DFT results

Pt3Ga [Pm-3m, No. 221], on the lattice of Pt3Sn / PBEsol / calculated band-gap energy 0.00 eV
Ba2TaS2Se2 [I4/mmm, No. 139] / TPSS / cell volume per atom 27.3 Å3/atom
Hg5Se2Te3 [R3m] / r2SCAN / density 7.750 g/cc / avg. NN distance rNN 2.755 Å / unit-cell parameter a 4.543 Å / unit-cell edge length c 55.52 Å / average Hg-site bond length (4 nearest neighbors) 2.782 Å
Mg2Cd4S3Se3 [P3m1, No. 156], +1% biaxial strain in the (0001) plane / r2SCAN / strain perpendicular to the (0001) plane -0.921 %